First-principles data

Pd2PtNi12 (C2/m) by PBEsol (remark: doubtful: it includes the strain energy of another functional's geometry) -> alloy formation enthalpy from the R-3m parent compounds PdNi<sub>4</sub> and PtNi<sub>4</sub> -2.074 meV atom⁻¹